SnGe3O8 (Immm) by DFT (r2SCAN) => EFG tensor eigenvalue V_zz for Sn 5.95 ×10²¹ V/m², quadrupole asymmetry parameter for tin 0.75
Y3Cu2In9 (Immm) by DFT (r2SCAN) => EFG tensor eigenvalue V_zz for Cu -0.32 ×10²¹ V/m², quadrupole asymmetry parameter for copper 0.80, Cu quadrupolar coupling constant C_Q (absolute value) 1.70 MHz, Cu NQR frequency ν_NQR (highest line) 0.936 MHz